Computed values

| compound | space group | case | method | remark | result |
|---|---|---|---|---|---|
| amorphous InGaZnO_x (In/Ga/Zn molar ratio 5/1/6) | - | In atom (with a share of the trapped electrons; neighbours O at 2.17, 2.18, 2.21 and 2.52 Å; nearest metal Zn at 2.73 Å; 3.26 Å from the defect) at interstitial H (charge -1; as a hydroxyl; nearest metals Zn at 2.3 Å, In at 2.6 Å, In at 2.8 Å, Zn at 2.9 Å and In at 2.9 Å) | DFT-r2SCAN | a learned potential made the glass; it may ionize in a larger cell; metals trap two of the electrons, and in HSE06 such forms are almost never as stable as charge +1 | Δns in the atomic sphere relative to the same atom without the defect 0.15 |
| CH3NH adsorbed at the Si-terminated (011) face of MnP-structured RhSi, with axes b < a < c | - | - | r2SCAN+rVV10//rev-vdW-DF2 | the same calculation in rev-vdW-DF2 missed its lab check | formation energy w.r.t. CH4(g) + NH3(g) + H2(g) -0.01 eV |
| monoclinic hafnium dioxide | - | Hf-site Si, charge -1, spin 1/2, about C1 symmetry, nucleus: O with 3 Hf at 2.07 to 2.15 Å, 2.66 Å from the atom with the most spin | r2SCAN on HSE06 geometries | in a test radical the isotropic part was over 25% off the all-electron value | isotropic part of the ¹⁷O hyperfine tensor -29.2 MHz; oxygen-17 anisotropic hyperfine constant b, defined by A∥ = a + 2b -3.86 MHz |
| glassy Ga2O3 | - | reaction Ga-O + H2O → Ga-OH + H-O of one molecule with one Ga-O bond, transition state for attack at the Ga of one GaO4 unit, on a typical 1.82 Å bond whose leaving O is shared by 3 Ga at 119° and 133° to it | r2SCAN+rVV10 | a learned potential made the glass; other bonds change too; the attacked bond doesn't fully break | attacked-Ga Bader charge 1.97 e; Bader charge on the leaving O atom -1.33 e; Bader charge on the O atom of the molecule -1.32 e; net Bader charge on the transferring H 0.62 e |
| non-crystalline SiO2 with 1 mol of OH per 6 mol of Si (simulation cell Si36O75H6) | - | one CO2 molecule, at rest in the lowest-energy site of one cell, centered 2.77 Å from the nearest atom of the pristine glass, shortest contact O–H 2.69 Å | r2SCAN+rVV10 | the glass is a bond-switching model | guest harm. vib. freq. (highest, glass fixed) 2420 cm⁻¹; 2nd highest harmonic vibrational wavenumber of the guest in the rigid glass 1360 cm⁻¹; harmonic vibrational frequency of the guest's 3rd highest mode with the glass atoms frozen 640 cm⁻¹; harmonic vibrational frequency of the guest's 4th highest mode with the glass atoms frozen 630 cm⁻¹; harmonic vibrational frequency of the guest's 5th highest mode with the glass atoms frozen 150 cm⁻¹; harmonic vibrational frequency of the guest's 6th highest mode with the glass atoms frozen 120 cm⁻¹ |
| the reaction CCCH2CH(O)O* → CCCHCH(O)O* + H* on W(110) | - | - | optB88-vdW//rev-vdW-DF2 | not checked against measurements | reaction energy at infinite separation of the adsorbed species 0.25 eV |
| amorphous InGaZnO_x (In/Ga/Zn molar ratio 3/2/1) | - | Ga atom (bonded to 5 O; to 6 O without the defect; 2.06 Å from the defect) at an O vacancy (charge 0; the missing O was bonded to 3 In and 1 Ga; nearest metals In at 1.4 Å, Ga at 2.1 Å, In at 2.3 Å, In at 2.6 Å and Zn at 3.3 Å) | DFT-r2SCAN | such values missed their lab check; a learned potential made the glass; it may ionize in a larger cell | ⁷¹Ga quadrupole coupling constant (C_Q) 9.3 MHz; asymmetry parameter of the nuclear quadrupole interaction 0.40 |
| diamond cubic Si | Fd-3m | interstitial Os, charge 0, spin 1, about Td symmetry, nucleus: Si with 4 Si at 2.35 to 2.36 Å, 8.17 Å from the atom with the most spin, mean of 12 alike | PBEsol on HSE06 geometries | the isotropic part lacks core polarization | ²⁹Si isotropic hyperfine coupling constant -2.38 MHz; ²⁹Si anisotropic hyperfine parameter b (with A∥ = a + 2b) -0.23 MHz |
| an extra O atom in amorphous Ru70Ta30 | - | mean over cells | r2SCAN on a learned potential's geometries | a learned potential made the glass; too high, as those sites weren't relaxed in DFT | median energy of its other sites above the most stable 1.82 eV |
| hexagonal gallium(III) nitride | - | Ga-site Fe, defect conc. 1E20/cm3, q = +1, 4 unpaired e⁻, directional avg., excl. free-carrier scattering | r2SCAN + T-matrix and Boltzmann transport | this method missed its lab check on dopants that give free carriers; the defect's scattering is probably a little low; leaves out scattering by the defect's spin or reorientation; sensitive to a small gap between the defect's levels | κ_lat at room temperature with the defect modeled as a pure force-constant perturbation 136 W/(m·K) |
| hydroxylated monoclinic ZrO2(-111), with 4.5 bridging OH per nm² | - | reaction SiMe2(NMe2)2 → SiMe2(NMe2)* + NMe2* (SiMe2(NMe2)2 = bis(dimethylamino)dimethylsilane), 1.33 nm² cell | HSE06-D3(BJ)//r2SCAN+rVV10 | r2SCAN+rVV10 missed its lab check on barriers; a lower path may exist; includes a rearrangement of the surface | surface reaction barrier starting from the adsorbed state 1.75 eV |
| gaseous InMe(NiPr2) | - | name: (diisopropylamido)(methyl)indium | ωB97M-V//ωB97X-D3(BJ) | - | cation energy change on optimisation from the neutral molecule's geometry -1.31 eV; ΔE for anion relaxation from the neutral equilibrium structure -0.53 eV |
| Zr3P | P42/n | - | rev-vdW-DF2 | not checked against measurements | formation enthalpy (from solid Zr and black phosphorus) -0.91 eV atom⁻¹ |
| amorphous In-Ga oxide (In:Ga = 1:1) | - | O atom (bonded to 1 In and 2 Ga; 2.88 Å from the defect) at interstitial H (charge +1; as a hydroxyl; nearest metals Ga at 2.4 Å, In at 2.6 Å, Ga at 2.9 Å, In at 3.0 Å and In at 3.2 Å) | HSE06 on r2SCAN geometries | such values missed their lab check; a learned potential made the glass | C_Q (e²qQ/h) of ¹⁷O 5.48 MHz |
| (10-10) slab in vacuum with 6 cation layers cleaved from bulk wurtzite ZnO (space group P6_3mc) | - | 2×1 surface unit cell, area 34 Å², H2O adsorbed on both sides, 3 on each | one-shot HSE06 on r2SCAN+rVV10 orbitals and geometries | not checked against measurements; some molecules are loosely bound and turn easily; sensitive to the arrangement of H; the k-mesh can miss a band edge | mean IE of the two faces 7.25 eV; E_vac − E_CBM averaged over both faces 4.33 eV; calculated Eg (counting any surface states) 2.91 eV |
| pristine NiSi(010) in the Pnma setting with b as the smallest lattice parameter | - | O atom (in C5MoO5; bonded to C; one of 5 alike) of reacted Mo(CO)6 (split into C5MoO5 (on Ni and Si) and CO (on Ni)), 0.89 nm⁻² coverage | r2SCAN on r2SCAN+rVV10 geometries | the thin slab distorts; the surface is metastable, as it has a lower form; other products may be lower | ground-state Bader charge of O -1.12 e; max–min spread in initial-state O 1s chemical shifts among like atoms 0.14 eV |